Calculated properties

Hf3Pd3Al2 (P63/mcm, No. 193); r²SCAN; average volume per atom: 17.4 Å³ per atom
Sc6Ni16Si7 G-phase; r²SCAN; volumetric mass density: 6.38 g/cm^3; energy above the convex hull of competing phases: -51 meV per atom; E_coh per atom: 5.29 eV atom⁻¹; D(EF): 0.66 per eV per atom
Hf2AlN MAX phase (P63/mmc, No. 194), non-spin-polarized; r²SCAN; E_f: -1.17 eV atom⁻¹
Zn8PdSc15O32 (C2/m, No. 12); r²SCAN; volumetric mass density: 4.55 g/cm^3; energy above the convex hull of competing phases: 46 meV per atom; E_coh per atom: 6.02 eV atom⁻¹
ScFe6Ga6 (Immm); r²SCAN; volumetric mass density: 7.37 g/cm^3; energy above the convex hull of competing phases: -24 meV per atom; E_coh per atom: 4.05 eV atom⁻¹; D(EF): 0.40 per eV per atom
Cu2HgSnTe2Se2(11-1) surface (C2, No. 5); r2SCAN+rVV10; surface energy per unit area: 0.48 J m⁻²
Ba8Ca8La8Bi7SbO48 (C2/m, No. 12); r2SCANh; calculated band gap in the presence of spin-orbit coupling: 3.67 eV; volumetric mass density: 6.66 g/cm^3; energy above the convex hull of competing phases: 9 meV per atom
delafossite YCuO2 (R-3m, No. 166); HSE06; E_f: -2.53 eV atom⁻¹
KNb4Sb5O18 (Cm, No. 8); r2SCAN+rVV10; bulk elastic modulus: 72 GPa
C14 Laves phase ZrRu2(10-13) surface; r²SCAN; surface energy per unit area: 2.50 J m⁻²
Nb7Ni6 (R-3m); r²SCAN; bulk elastic modulus: 207 GPa
In3WO7 (Cmcm, No. 63); r²SCAN; calculated E_gap: 0.00 eV
alpha-LiGaO2; r²SCAN; elongation of the equilibrium crystal shape: 1; flatness of the equilibrium crystal shape: 1.08; Wulff area fraction of the main facet family: 88 %; average surface energy of the equilibrium crystal shape: 0.911 J m⁻²; E_f of a 5 nm nanoparticle: -2.107 eV atom⁻¹; sphericity of the Wulff shape: 0.83
hexagonal GaTe (P63/mmc), (0001) surface; r2SCAN+rVV10; surface energy per unit area: 0.12 J m⁻²
CuHg2InS4 (I-4); r²SCAN; volumetric mass density: 6.27 g/cm^3; energy above the convex hull of competing phases: 10 meV per atom; E_coh per atom: 2.80 eV atom⁻¹
NaAlSeS (I212121, No. 24); r²SCAN; net spin moment: 0.00 μB/atom